When monoclinic ordered Zn2Ge0.125Si0.875O4 in #8 is calculated with r²SCANh, the energy of formation is -2.22 eV per atom.